Calculated properties

GGA-PBEsol gives Mn4NiPd5Cu2 (I4/mmm) a net moment of 1.47 μB/atom.

GGA-PBEsol predicts that orthorhombic MnRhP(0 0 1) (Pnma, orthorhombic) (d_slab = 14.0 Å) has a net moment of 1.05 μB/atom.